{"compound": "Y2TaNbO8", "space_group": "Pnc2", "method": "MACE-MPA-0 (machine-learned potential)", "remark": "without LO-TO splitting", "top optical phonon [cm⁻¹]": 805}